Simulation summary

| formula | symmetry | case | method | remark | result |
|---|---|---|---|---|---|
| Cd2Zr3O | P4132 | - | r²SCAN+rVV10 | - | density 8.06 g/cc; formation energy with respect to competing phases 24 meV/atom; cohesive energy of the solid 4.98 eV atom⁻¹; DOS at the Fermi level 0.65 per eV per atom |
| KPt2In5 | Immm | spin-orbit: if heavy | Eliashberg theory (on r²SCAN's linear response, with PBEsol's spin-orbit correction) | - | r2SCAN superconducting transition temperature from isotropic Eliashberg theory including any spin-orbit correction 0.4 K; anisotropic Migdal–Eliashberg critical temperature Tc (r²SCAN, SOC-corrected where applicable) 0.5 K; electron-phonon coupling constant λ 0.476; logarithmically averaged phonon energy ħω_log 7.7 meV; Sommerfeld constant from r2SCAN with any spin-orbit coupling correction included 9.84 mJ/(mol K²); defect-free London length λL calculated with r2SCAN, including the spin-orbit correction if any 58 nm |
| calcite-type ScBO3 | R-3c | (10-14) surface | r2SCAN meta-GGA | - | ionization energy 7.10 eV |
| Pd4Ti3 | R-3 | gap: HSE06, wavelength: 365, period: 100, width: 30, height: 200 | Meep, on r²SCAN | - | WGP ER (λ = 365 nm) 57.5 dB; TM transmittance of the wire-grid polarizer at 365 nm 54 % |
| A15 SnTa3 | - | - | linear response in PBEsol, with spin-orbit coupling | - | electron-phonon coupling constant λ including spin-orbit coupling 2.13 |
| Cr8Fe3MgO16 | P-4m2 | - | Boltzmann equation in r²SCAN+U | without scattering by spins | r2SCAN+U Boltzmann-transport phonon thermal conductivity anisotropy factor (highest/lowest direction) at T = 300 K 1.05; smallest principal value of the lattice thermal conductivity tensor at 300 K from the Boltzmann transport equation with r²SCAN+U 17.74 W/(m K); κl,avg at T = 300 K from r²SCAN+U 18.3 W/(m K) |
| CuInSnS4 | Imma | (110) surface | r²SCAN+rVV10 | - | specific surface energy 0.55 J/m^2 |
| Sn2MgO5 | Cc | - | r2SCAN meta-GGA | - | shear modulus 76 GPa; Young's modulus of elasticity 198 GPa |